DFT results

1. R-3m RbTbS2(10-14) on P63/mmc MoSe2(0001): r²SCAN+rVV10 work of separation 0.337 J/m², shortest distance across 3.49 Å, interface dipole -0.376 eV
2. β′-TaRu(101)/rhombohedral LiNbO$_3$(11-20): r²SCAN+rVV10 with HSE06 band edges (remark: this method failed a lab check: a barrier's change between two metals on one substrate) electron barrier 0.950 eV, hole barrier 4.09 eV
3. C2/m NbAs2(20-1) on P-4m2 HgCdTe2(001) [zincblende (100)]: r²SCAN+rVV10 with HSE06 band edges (remark: this method failed a lab check: a barrier's change between two metals on one substrate) electron barrier 0.384 eV, hole barrier 0.0489 eV
4. Pm-3m Ni3Si(100) on P21/c HfO2(10-1): r²SCAN+rVV10 with HSE06 band edges (remark: this method failed a lab check: a barrier's change between two metals on one substrate) electron barrier 2.30 eV, hole barrier 3.36 eV
5. monoclinic Nb$_2$Se(100) deposited on cubic BaSnO$_3$(110): r²SCAN+rVV10 shortest distance across 1.98 Å, interface dipole -0.255 eV
6. cubic AgSbF$_6$(110)/tetragonal InGaP$_2$(112) [zincblende (110)] interface: r²SCAN+rVV10 with HSE06 band edges valence offset (film less substrate) -2.17 eV, conduction offset (film less substrate) -0.610 eV
7. Al0.0625Ga0.9375P/Al0.875Ga0.125P on GaP(001): HSE06 + SOC electron barrier from the first layer into the second -0.497 eV, hole barrier from the first layer into the second 0.475 eV, calculated first layer's gap 2.22 eV, calculated second layer's gap 2.20 eV
8. orthorhombic BaBr$_2$(001) deposited on hexagonal WS$_2$(0001): r²SCAN+rVV10 work of separation 0.279 J/m², shortest distance across 3.27 Å, interface dipole 0.308 eV
9. A15 Nb$_3$Au(100) deposited on anti-PbCl2-type Cs$_2$S(100): r²SCAN+rVV10 shortest distance across 2.46 Å, interface dipole 4.17 eV
10. hexagonal SrMgAg$_2$ (#194): r2SCAN meta-GGA energy given off on taking up solid Mg 0.16 eV per Mg atom, mass that the first step takes up as Mg 22.3 %
11. P-3m1 Co2AlSi2(11-20) on P63mc CdS(11-20): r²SCAN+rVV10 shortest distance across 2.27 Å, interface dipole 0.612 eV
12. monolayer BN stacked on monolayer GeS: r²SCAN+rVV10 binding energy 16.0 meV/Å², spacing 3.39 Å, interface dipole -0.248 eV
13. wurtz-stannite Cu$_2$CdSiS$_4$(010)/chalcopyrite-type CuPN$_2$(110) interface: r²SCAN+rVV10 with HSE06 band edges valence offset (film less substrate) 0.0570 eV, conduction offset (film less substrate) -0.874 eV
14. Cmcm SrSn(010) on I41/amd ScPO4(110): r²SCAN+rVV10 (remark: this method failed a lab check: work of separation) work of separation 0.898 J/m²
15. hexagonal Co(0001) deposited on rhombohedral GeTe(11-20): r²SCAN+rVV10 (remark: this method failed a lab check: work of separation) work of separation 1.83 J/m²
16. Fm-3m Cu(100) on Pmn21 AgCu2PS4(010): r²SCAN+rVV10 shortest distance across 2.25 Å, interface dipole 0.0577 eV